DFT results

PBEsol with a finer k-mesh on r2SCAN+rVV10 geometries predicts that a shorted FeCAP made of (111)-oriented Pca21 Hf0.5Zr0.5O2 and Ru(0001) electrodes (6 cation planes thick, ordered alloy, hcp Ru strained to fit the film, abrupt single-domain model, polarization counted from cubic fluorite, with 1/2 O added and 1/2 H added for each outermost cation at its top interface, polarized away from the top interface) (remark: not checked against measurements; includes any change in the interface's reconstruction) has an energy change from the stoichiometric interface (relative to O2 and H2 at 0 K, uncorrected) of -2.66 eV per OH added.